Calculated properties

harmonic transition-state theory on rev-vdW-DF2 gives the reaction Al(C2H5)(Cp)* → Al(C2H5)* + (Cp)* on Al/Co-terminated CoAl(110) (remark: this method missed its lab check on barriers) a log10 of the forward rate constant in s⁻¹ at 200 °C of 8.6, a log10 of the forward rate constant in s⁻¹ at 300 °C of 9.5, a log10 of the forward rate constant in s⁻¹ at 400 °C of 10.1 and a log10 of the reverse reaction rate per site in s⁻¹ at unit coverages and 300 °C of 10.1.
PBE0-D3(BJ)//ωB97X-D3(BJ) predicts that the gas-phase dissociative ionization e⁻ + Ru(CO)2(N2) → Ru(CO)(N2) + CO⁺ + 2 e⁻ (remark: not checked against measurements) has a thermodynamic energy threshold E_thr at 0 K of 15.78 eV.
r²SCAN gives vacant N site near the junction of Si3N4 with the (111) surface of Si (site in the amorphous Si3N4 film, 3.6 Å off interface 2, CN = 3 (Si)) (remark: one site in one model; a metastable level in HSE06; the glass itself may hold the carrier; the carrier is trapped on other atoms nearby; not converged with the cell's size; the same calculation in HSE06 missed its lab check) a defect level (0/-1) above E_V of silicon of 0.68 eV.
r²SCAN gives a Ga atom (bonded to 4 O at 1.81 to 1.90 Å) in amorphous InGaZnO4 (cooled at 270 K/ps) (defect-free, quenched sample 1) (remark: such values missed their lab check; a learned potential made the glass) a ⁷¹Ga NMR quadrupolar coupling parameter C_Q of 18.3 MHz and an asymmetry parameter η of the electric field gradient tensor of 0.64.